Computed values

formula	space group	case	theory	formation energy per atom [eV/atom]
monoclinic As2O9VZn2	Cc	-	r2SCAN+U+rVV10	-1.70
monoclinic Al4SiW2	C2/m	-	r2SCAN	-0.20
monoclinic MoO7Y2	P21/c	-	r2SCAN+rVV10	-2.85
MnScN2	P4/mmm	-	r2SCAN	-1.34
trigonal Ge2N	P-3	-	r2SCAN	0.06
orthorhombic Cu5GaO3S	Pca21	-	r2SCAN+rVV10	-0.74
rhombohedral Al2MoTe4	R-3m	-	r2SCAN+rVV10	-0.25
orthorhombic PtSSi	Pca21	-	r2SCAN	-0.83
MgCuZn3	P-3m1	-	r2SCAN	-0.12
Ir2WTe6	P-1	-	r2SCAN+rVV10	-0.23
BaMg2Sn	Cmcm	-	r2SCAN	-0.43
triclinic Ga4O3	P1	-	r2SCAN	-1.29
tetragonal CCrTi3	P4/mmm	-	r2SCAN	-0.31
Ti2NbO5	Pmn21	no spin	r2SCAN+U	-3.00
monoclinic GeMn2Se5	P21/m	-	r2SCAN+rVV10	-0.55
orthorhombic B3Fe	Pmn21	-	r2SCAN	-0.07